Computed values

## a parallel bilayer of SnS2 on H-MoTe2 in AbA BcA stacking, sites lettered from the bottom, anions in capitals, strained to a common lattice
rev-vdW-DF2 results
remark: not checked against measurements
out-of-plane potential difference (top minus bottom, in vacuum): -310.3 mV
ω_shear (rigid layers): 20.3 cm-1
out-of-plane rigid-layer mode frequency: 31.0 cm-1

## TeOF⁺ + F dissociation pathway of isolated TeOF2⁺
ωB97M-V//ωB97X-D3(BJ) results
remark: not checked against measurements
ΔE_diss(0 K): 2.53 eV

## H/Si(001)-(2×1) (fully covered apart from the reacting sites), band of the antisymmetric B-H stretch of BH2 bonded to Ge and Si (one mode per cell) at the reacting site after the step B2H6(g) → BH3* + BH3(g) (at the two atoms of one dimer (bare Si and bare Ge)), 2.4 nm² cell
r²SCAN+rVV10 results
remark: the product may have lower forms
harm. freq.: 2626 cm-1
Morse-estimated fundamental ν_01: 2523 cm-1
harmonic frequency ω of the deuterated analog (D for H): 1967 cm-1

## gaseous Ti(MeCp)I3, name: triiodo(methylcyclopentadienyl)titanium
ωB97M-V without VV10//ωB97X-D3(BJ) results
permanent dipole moment (PDM): 4.81 D

## clean molybdenum (110) surface, trimethoxy(phenyl)silane adsorbed, 1.12 nm² cell
transition-state theory on r²SCAN+rVV10 results
remark: crowded by its periodic images
molecular desorption activation energy from the local Arrhenius slope at 250 °C: 4.52 eV
log10 of the prefactor of molecular desorption in s⁻¹ at 250 °C: 21.1
log10 of the first-order rate constant for molecular desorption in s⁻¹ at 150 °C: -32.8
log10 of the first-order rate constant for molecular desorption in s⁻¹ at 250 °C: -22.4
log10 of the first-order rate constant for molecular desorption in s⁻¹ at 350 °C: -15.5
log10 of the first-order rate constant for molecular desorption in s⁻¹ at 450 °C: -10.5

## reaction SiCl2N(CH3)2* → SiClN(CH3)2* + Cl* on Ru/Si-terminated CsCl-type RuSi(110)
rev-vdW-DF2 results
transition-state Si–Cl bond length for the bond being broken: 3.85 Å
magnitude of the imaginary frequency at the transition state in the rigid-slab approximation: 19 cm-1
net Bader charge on the adsorbate in the activated complex: -0.15 e
ZPE difference between transition state and initial state: -0.04 eV

## gas-phase reaction Rh(cod)Cp → RhCp + cod, cod: 1,5-cyclooctadiene
PBE0-D3(BJ) results
remark: not checked against measurements
heat of reaction, ΔH, at 298 K: 353.7 kJ/mol
reaction entropy at 298 K and 1 bar: 204 J/(mol K)

## RuAl (space group Pm-3m, #221), H bound to the Ru vacancy, H next to 1 Ru, including the vacancy's formation, H taken from H2 gas, removed Ru referred to the pure element
RPBE on rescaled r²SCAN geometries results
remark: not checked against measurements
E_sol (no ZPE): 1.60 eV
ZPE-corrected solution energy (ZPE from r2SCAN): 1.65 eV

## amorphous oxide with a metal composition of In:Ga:Zn = 4:2:3, In atom (with a share of the trapped electrons; neighbours O at 2.24, 2.24, 2.26 and 2.32 Å; nearest metal Zn at 2.72 Å; 2.08 Å from the defect) at an O vacancy (charge 0; the missing O was bonded to 3 In and 1 Zn; nearest metals Zn at 1.8 Å, In at 2.1 Å, In at 2.6 Å, In at 2.7 Å and Ga at 3.1 Å)
LAK on r²SCAN geometries results
remark: such values missed their lab check, which had only other elements; a learned potential made the glass
indium-115 quadrupolar coupling C_Q: -288 MHz
η_Q: 0.42

## Ti-doped (10-13)[1-210] symmetric tilt GB in hcp Ru, one solute atom per 0.67 nm²
GGA-PBEsol results
remark: only its sign in r2SCAN was checked against measurements
Δ(2γ_int) per solute atom in the Rice-Wang model, solute at its most stable site on either fracture surface (negative = embrittling): -0.26 eV

## gas-phase reaction NH2CH2CH2NH2 → 2 CH2NH2
r²SCAN+rVV10//PBE0-D3(BJ) results
remark: not checked against measurements
heat of reaction, ΔH, at 298 K: 280.5 kJ/mol

## third transition state in the aqueous cleavage of the Si-N bond of SiF3-NHSiH3 (a cluster model of silicon nitride) by HF with HCl, 3 further explicit waters, etchant at 1 mol/L, its parts already together, associative path; at this point: Si-O forms and H transfer
B3LYP-D4/C-PCM results
Si–N_LG distance (LG: leaving group): 1.926 Å
imaginary-mode frequency ν_i (magnitude): 75 cm-1
silicon–oxygen separation along the forming bond: 3.071 Å
angle between the incoming and leaving groups at the reaction center: 85 °